DFT results

We ran r2SCAN+rVV10 on the (001) surface of SnGe3Te4 in Pmmm (ending in half a plane of GeTe over GeTe and SnTe) and found that its specific surface energy is 0.43 J m⁻². We ran DFT-r2SCAN on the (0001) surface of ilmenite CdSnO3 in R-3 (ending in Cd over 3 O) and found that its specific surface energy is 0.70 J m⁻².